compound & space group & case & theory & remark & calculated smallest direct gap [eV] & expt. \\
\hline
AlGa$_2$AsSe$_3$ & Cm & (010) face, 3.9 Å thick film & PBEsol & - & 2.475 & - \\
AgCl & R3m & (11$\bar{2}$0) face, 8.4 Å thick film & rev-vdW-DF2 & - & 1.770 & bulk AgCl (Fm-3m): smallest direct gap 5.15 eV \\
Bi2In3SbTe9 & Cm & sheet, 2 layers & LDA & doubtful: the gap is so narrow that the bands may be crossed or inverted & 0.504 & - \\
TiBaF$_6$ & R$\bar{3}$m & (11$\bar{2}$0) face, 14.8 Å thick film & HISS+SOC & - & 7.835 & - \\